Simulation summary

Q: What does rVV10 give for a sheet of NbW2S3Te3 in Cm (3 layers)?
A: The computed E<sub>gap</sub> is 0.00 eV.

Q: What does LDA give for a neutral missing oxygen atom in POF in P2<sub>1</sub>, no. 4 (36-atom cell, from the pure elements) (remark: doubtful: it includes the strain energy of another functional's geometry)?
A: The defect formation enthalpy ΔH<sub>f</sub> is 4.11 eV.

Q: What does SCAN+rVV10 give for the (010) surface of RbTlAu2I4 in I222 (8.5 Å film)?
A: The computed E<sub>gap</sub> is 2.83 eV.

Q: What does MS-B86bl give for carbon on the nitrogen site in ZrTiN in Pmmn, no. 59 (1 in 8)?
A: The electronic DOS in a window of about ±0.4 eV centered on the Fermi energy is 0.671 states/eV per atom.

Q: What does HSE06 give for titanium on the niobium site in ZrNb<sub>3</sub>O<sub>6</sub> in R-3, no. 148 (1 in 12)?
A: The computed maximum gap around the Fermi energy is 1.159 eV, the computed gap between the highest occupied and lowest unoccupied levels is 1.159 eV, the total spin magnetic moment of the cell is 1 Bohr magnetons and the maximum site-projected spin moment is 0.316 Bohr magnetons.

Task: estimate the HSEsol result for a (100) film of Fe2Co3Ni2 (about 8 Å thick (on the ordered crystal's own axes), with Ru for the outermost Fe).
Answer: computed E<sub>gap</sub> 0.00 eV

Task: estimate the rVV10 result for a sheet of MoReS3Se in P2/m (3 layers).
Answer: electronic DOS in a window of about ±0.2 eV centered on the Fermi energy 0.518 states/eV per atom

Task: estimate the MS0 result for a neutral indium-on-iridium antisite in IrInO<sub>4</sub> in P2<sub>1</sub>/c, no. 14 (24-atom cell, from the pure elements) (remark: doubtful: it includes the strain energy of another functional's geometry).
Answer: defect formation enthalpy ΔH<sub>f</sub> -0.58 eV

Q: What does HSE03 give for a neutral hydrogen interstitial in NiCu<sub>3</sub> in I4/mmm, no. 139 (32-atom cell)?
A: The electronic DOS in a window of about ±0.4 eV centered on the Fermi energy is 0.289 states/eV per atom.

Q: What does LDA give for AgBS2 in P21 (remark: doubtful: it includes the strain energy of another functional's geometry)?
A: The ΔE<sub>f</sub> is -0.29 eV/atom.

Q: What does LDA give for hafnium on the zirconium site in ZrNbN<sub>2</sub> in P6<sub>3</sub>mc, no. 186 (12.5% Hf) (remark: doubtful: the cells may differ in a second way, such as a distortion that only some of them made, so their differences needn't come from the stated change)?
A: The electronic DOS in a window of about ±0.4 eV centered on the Fermi energy is 0.367 states/eV per atom.

Task: estimate the SOGGA result for a neutral missing indium atom (site 7 of 7) in In<sub>7</sub>GaAs<sub>5</sub>Sb<sub>3</sub> in Pm, no. 6 (32-atom cell, from the pure elements) (remark: doubtful: it includes the strain energy of another functional's geometry).
Answer: defect formation enthalpy ΔH<sub>f</sub> 2.46 eV

Task: estimate the BEEF-vdW result for a neutral iridium-on-tellurium antisite in IrAsTe in P2<sub>1</sub>3, no. 198 (48-atom cell, from the pure elements) (remark: doubtful: it includes the strain energy of another functional's geometry).
Answer: defect formation enthalpy ΔH<sub>f</sub> 2.81 eV

Task: estimate the optB88-vdW result for Zr<sub>3</sub>O in R-3c, no. 167.
Answer: electronic DOS in a window of about ±0.4 eV centered on the Fermi energy 0.638 states/eV per atom

Task: estimate the HSE12s result for the (010) surface of Bi3AsSe3 in P21/m (6.3 Å film).
Answer: computed E<sub>gap</sub> 0.21 eV

Task: estimate the SCAN0 result for Cs<sub>8</sub>In<sub>4</sub>SeCl<sub>19</sub> in I4/mmm, no. 139.
Answer: computed maximum gap around the Fermi energy 2.139 eV, computed gap between the highest occupied and lowest unoccupied levels 2.037 eV and maximum site-projected spin moment 0.543 Bohr magnetons

Q: What does PBEsol give for Sr<sub>4</sub>Pt<sub>2</sub>Cu<sub>6</sub>PbAs<sub>7</sub> in Cm, no. 8 (middle pair) (remark: doubtful: the cells may differ in a second way, such as a distortion that only some of them made, so their differences needn't come from the stated change)?
A: The E<sub>int</sub> of the pair (< 0 for attraction) is -0.252 eV.

Task: estimate the PBEsol+SOC result for ReO3-type WO<sub>3</sub>.
Answer: computed maximum gap around the Fermi energy 0.338 eV and computed gap between the highest occupied and lowest unoccupied levels 0.338 eV
Measurements on WO3 (P21/c) find a band gap of 2.7 eV (indirect).

Task: estimate the r²SCAN result for a neutral antimony-on-indium antisite (next to 3 P and 1 Sb) in In<sub>5</sub>AlP<sub>4</sub>Sb<sub>2</sub> in Pmm2, no. 25 (24-atom cell).
Answer: total spin magnetic moment of the cell 0.000 Bohr magnetons and maximum site-projected spin moment 0.000 Bohr magnetons

Q: What does PBEsol give for a neutral missing silicon atom (site 4 of 4) in Ge<sub>3</sub>Si<sub>4</sub> in R-3m, no. 166 (42-atom cell, Si-rich) (remark: doubtful)?
A: The defect formation enthalpy ΔH<sub>f</sub> is 2.52 eV.

Task: estimate the PBEsol result for silicon on the antimony site (site 3 of 4) in In<sub>5</sub>Al<sub>2</sub>Sb<sub>7</sub> in Imm2, no. 44 (1 in 14).
Answer: computed gap between the highest occupied and lowest unoccupied levels 0.000 eV

Task: estimate the SevenNet-0 (machine-learned potential) result for Li<sub>6</sub>AsSb(11-20) surface in P-6m2, no. 187 (4.5 Å film).
Answer: E<sub>surf</sub> 0.43 J m⁻²

Task: estimate the r²SCAN result for Mg<sub>4</sub>CdTe<sub>5</sub> in R3m, no. 160.
Answer: reciprocal of the direction-averaged inverse hole effective mass 0.426 m₀

Task: estimate the HSE06 result for the (110) surface of Rb3As2 in C2/c (18.9 Å film).
Answer: computed E<sub>gap</sub> 0.00 eV

Task: estimate the r²SCAN result for a neutral missing arsenic atom (site 2 of 2) in Y<sub>4</sub>BiAs<sub>2</sub>Se in P2/m, no. 10 (32-atom cell).
Answer: mean outward NN displacement Δr around the defect 0.035 Å and max. displacement of host atoms 0.039 Å

Task: estimate the r²SCAN result for Rb<sub>4</sub>KNaSb<sub>2</sub> in P-6m2, no. 187.
Answer: lattice parameter a 5.975 Å and cell length c 11.47 Å

Q: What does GW (G0W0 from HSE06) give for CdSiPAs in I212121?
A: The computed E<sub>gap</sub> is 1.92 eV.

Task: estimate the PET-OMat-S (machine-learned potential) result for VPt<sub>12</sub>Zn<sub>3</sub> in P4/mmm, no. 123.
Answer: incompressibility 207 GPa

Q: What does MACE-MPA-0 (machine-learned potential) give for Mg2PtSn in P4/mmm?
A: The ΔE<sub>f</sub> is -0.53 eV/atom.

Q: What does HSE06 give for the (11-20) surface of Ba3SnN in P63/mmc (7.6 Å film)?
A: The computed E<sub>gap</sub> is 0.00 eV.

Task: estimate the PBEsol result for scheelite ZrGeO<sub>4</sub>(101) surface (13.3 Å film).
Answer: electron affinity (EA) 2.73 eV

Q: What does r²SCAN give for a neutral missing potassium atom in KLi<sub>6</sub>TaO<sub>6</sub> in R-3m, no. 166 (56-atom cell, from the pure elements)?
A: The defect formation enthalpy ΔH<sub>f</sub> is 3.58 eV.